DFT results

formula, space group, case, method, remark, valence band maximum below the vacuum level [eV], expt.
gallium(II) sulfide (GaS), -, free-standing 2D crystal, r²SCAN, -, 6.55, -
stishovite (silica), -, "(110) surface, 14.8 Å film", HSE06@PBE, -, 9.26, SiO2 (amorphous): ionisation energy 9.4 eV
H3LiMg, #161, "(11-20) surface, 5.0 Å film", PBE, -, 5.18, -
rutile germania, -, "(001) surface, 5.8 Å film", PBE+D3, -, 8.06, -
ordered W0.5Mo0.5S1.25Se0.75, -, "I substitutional on Se (ISe) (site 2 of 3) in a sheet, 11.1% I", LAK, doubtful, 4.32, -
ordered Sn0.5Ge0.5, #216, "(110) surface, 10.8 Å film, hydrogen-capped", PBE, -, 4.49, -
monoclinic yttria, -, "(100) surface, 11.3 Å film", PBEsol, -, 5.20, -
huanzalaite (magnesium tungstate), -, "(001) surface, 7.5 Å film", PBEsol, -, 6.71, -
B2 potassium iodide, -, "(110) surface, 12.3 Å film", PBE+SOC, -, 4.59, KI (Fm-3m): ionisation energy 7.3 eV (photoemission threshold)
KMo3S3, #176, "(0001) surface, 8.8 Å film", LDA, -, 4.67, -
ordered Mg0.5Zn0.5O, #141, "(101) surface, 7.7 Å film", PBE0@PBE, -, 7.24, -
ordered In0.25Ga0.75S, -, free-standing 2D crystal, HSE06@PBE, doubtful, 6.88, -
BaS2Sn, #14, "(010) surface, 6.0 Å film", PBEsol, -, 3.95, -
ZrSn2S6, C2/m, "sheet, 2 layers", rev-vdW-DF2, -, 6.76, -
rhombohedral Al4C3, R-3m, "(11-20) surface, 8.3 Å film", rev-vdW-DF2, -, 4.96, -
2H-SSeW, #186, "free-standing 2D crystal, 1 layer", HSE06@PBE, doubtful, 5.27, -